Computed values

1. film of trigonal discandium carbide (01-11) on orthorhombic dinickel silicide (100): r2SCAN+rVV10 work of separation W_sep 3.56 J/m2, closest atomic contact across the interface 1.88 Å, Φ(Sc2C) − Φ(Ni2Si) -1.42 eV
2. film of orthorhombic Cu3AsS4 (110) on orthorhombic silicon diselenide (100): r2SCAN+rVV10 work of separation W_sep 0.32 J/m2, closest atomic contact across the interface 2.57 Å, interfacial dipole shift 0.41 eV
3. rhenium (0001) on W-terminated ditungsten boride (001) (CuAl2 type): r2SCAN+rVV10 work of separation W_sep 6.31 J/m2, work of adhesion (lesser of the work of separation and twice the metal surface energy) 6.31 J/m2, equilibrium contact angle 15 deg, equilibrium interfacial distance d_0 2.23 Å
4. film of hexagonal tungsten disulfide (0001) on rhombohedral Ca2Pt3O8 (0001): r2SCAN+rVV10 work of separation W_sep 0.49 J/m2, closest atomic contact across the interface 3.01 Å, interfacial dipole shift 1.13 eV
5. film of cubic TbZn (110) on monoclinic Cu6Sn5 (100): r2SCAN+rVV10 work of separation W_sep 2.35 J/m2, closest atomic contact across the interface 2.50 Å, Φ(TbZn) − Φ(Cu6Sn5) -0.89 eV
6. platinum (111) on zinc aluminate (001) (spinel type): r2SCAN+rVV10 (remark: this method failed a lab check: a work of adhesion's change between two substrates) work of separation W_sep 1.14 J/m2, work of adhesion (lesser of the work of separation and twice the metal surface energy) 1.14 J/m2, equilibrium contact angle 117 deg
7. film of orthorhombic PdP2O6 (210) on trigonal GST (0001): r2SCAN+rVV10 work of separation W_sep 0.67 J/m2, closest atomic contact across the interface 2.55 Å, interfacial dipole shift 2.67 eV
8. film of cubic lead selenide (110) on cubic indium phosphide (110): r2SCAN+rVV10 work of separation W_sep 0.98 J/m2, closest atomic contact across the interface 2.70 Å, interfacial dipole shift -0.56 eV
9. film of orthorhombic nickel diantimonide (010) on tetragonal Ta2Ni (211): r2SCAN+rVV10 work of separation W_sep 2.99 J/m2, closest atomic contact across the interface 2.42 Å, Φ(NiSb2) − Φ(Ta2Ni) 0.50 eV
10. Ga(010) on ScB2(10−11) (aluminium diboride structure): r2SCAN+rVV10 work of separation W_sep 2.29 J/m2, work of adhesion (lesser of the work of separation and twice the metal surface energy) 2.29 J/m2, equilibrium interfacial distance d_0 1.98 Å
11. film of tetragonal titanium trialuminide (112) on monoclinic tantalum pentoxide (100): r2SCAN+rVV10 (remark: this method failed a lab check: work of separation) work of separation W_sep 1.63 J/m2
12. Cc Cu2SnS3(010) on F-43m AlSb(110): r2SCAN+rVV10 work of separation W_sep 0.99 J/m2, closest atomic contact across the interface 2.24 Å, interfacial dipole shift 0.74 eV
13. film of monoclinic Co2Al9 (001) on cubic niobium carbide (100): r2SCAN+rVV10 work of separation W_sep 2.19 J/m2, closest atomic contact across the interface 2.14 Å, Φ(Co2Al9) − Φ(NbC) 0.41 eV
14. thallium (0001) on strontium hafnate (001) (orthorhombic perovskite type): r2SCAN+rVV10 (remark: this method failed a lab check: a work of adhesion's change between two substrates) work of separation W_sep 0.62 J/m2, work of adhesion (lesser of the work of separation and twice the metal surface energy) 0.62 J/m2, equilibrium contact angle 71 deg
15. film of tetragonal Ta3B2 (110) on orthorhombic SrCaGe (100): r2SCAN+rVV10 (remark: this method failed a lab check: work of separation) work of separation W_sep 2.02 J/m2
16. Fd-3m PrMg2(110) on Ia-3 In2O3(110): r2SCAN+rVV10 (remark: this method failed a lab check: work of separation) work of separation W_sep 2.98 J/m2